Simulation summary

Formula; System; Method; Shortest bond length O-Ru [Å]; Longest bond length O-Ru [Å]; Bond length O-B (to the adsorbate) [Å]
Ru(0001) with one hcp-bound O atom per four top-layer Ru atoms (2×2 periodicity); "surface O atom (bonded to 3 Ru, and to B of the adsorbate; 0.1 Å above the adsorbate-free surface's top heavy atom) beside intact adsorbed BMe3, coverage = 0.99/nm2"; r2SCAN+rVV10; 2.04; 2.08; 1.64